Computed values

1. gallium nitride GaN, Li_Ga–Mn_Ga center, charge +1, spin 1/2, about Cs symmetry, nucleus: Ga with 4 N at 1.92 to 1.96 Å, 6.12 Å from the atom with the most spin, mean of 2 alike: DFT-HSE06 (remark: the ground state is unsure; may not be the lowest state of this charge; may be spin-contaminated; the isotropic part lacks core polarization) smallest-magnitude principal value of the ⁶⁹Ga hyperfine tensor 93.2 MHz, intermediate-magnitude principal value of the ⁶⁹Ga hyperfine tensor 93.8 MHz, principal value of A(⁶⁹Ga) with the greatest magnitude 94.5 MHz
2. beta-Ga2O3 [C2/m], Be on Ga's site next to interstitial H, charge +1, spin 1/2, on the Ga site with 4 O at a mean 1.84 Å, about C1 symmetry, nucleus: Ga with 4 O at 1.83 to 1.87 Å, 3.23 Å from the atom with the most spin: DFT-HSE06 (remark: the isotropic part lacks core polarization) smallest-magnitude principal value of the ⁶⁹Ga hyperfine tensor -25.0 MHz, intermediate-magnitude principal value of the ⁶⁹Ga hyperfine tensor -26.4 MHz, principal value of A(⁶⁹Ga) with the greatest magnitude -26.9 MHz